First-principles data

PBE0-1/3 gives rhombohedral Bi3SbTe6 (space group R-3m) (pressure: 2 GPa) a calculated band-gap energy of 1.4 eV.
LDA gives orthorhombic Sn2SrBa3O8 (space group Amm2) (remark: doubtful: it includes the strain energy of another functional's geometry) a formation energy per atom of -2.9 eV/atom.
PET-OMat-S (machine-learned potential) gives monoclinic TiRbSe2 (space group C2/c) a lowest optical phonon frequency at Γ (imaginary shown as negative) of 15.45 cm-1.
GAM predicts that CoNi5Al (space group I4mm) (remark: doubtful: it includes the strain energy of another functional's geometry) has a formation energy per atom of -0.1 eV/atom.